First-principles data

| compound | symmetry | functional | ⟨q_Bader⟩(Ba) [e] | ⟨q_Bader⟩(Mg) [e] | ⟨q_Bader⟩(Zn) [e] | ⟨q_Bader⟩(In) [e] |
|---|---|---|---|---|---|---|
| BaMgZn2In2 | P-3m1 | r2SCAN | 1.19 | 1.52 | -0.60 | -0.75 |